Calculated properties

formula; space group; case; theory; remark; ΔE_f [eV]
ordered LaIn0.2Al0.8; P4/mmm; neutral vacant Al site (Va_Al) (site 2 of 2), 40-atom cell, chemical potentials of the pure elements; GGA-PBEsol; -; 1.11
Ti5NbRu6; Immm; neutral N interstitial defect (N_i), 24-atom cell, chemical potentials of the pure elements; r²SCAN+D3(BJ); -; -0.42
Hf2Ti3Nb3C4; P3m1; neutral Hf-on-Nb antisite (site 1 of 3), 48-atom cell, from the pure elements; r²SCAN; -; -0.29
BaPt2P2; I4/mmm; neutral P interstitial, 25-atom cell, from the pure elements; r²SCAN-L; doubtful: it includes the strain energy of another functional's geometry; 1.69